| Compound | Symmetry | Method | Remark | m_e* [m_0] |
|---|---|---|---|---|
| Cs₂BiOF₅ | #107 | r2SCAN | - | 1.28 |
| H₂InBr₅ | #1 | rev-vdW-DF2 | - | 0.59 |
| La₂SeF₂Cl₂ | #166 | rVV10 | - | 0.88 |
| SrCdSSe | #160 | LDA (VWN) | - | 0.14 |
| AgZnSbO₄ | #82 | v2-sregTM | - | 0.27 |
| K3NaCu2As2 | Pm | r²SCAN+D3(BJ) | - | 0.34 |
| LiAg₂NbSe₂S₂ | #3 | r2SCAN | doubtful | 1.23 |
| InGa₅Te₃Se₃ | #8 | r²SCAN+D3(BJ)+SOC | - | 0.27 |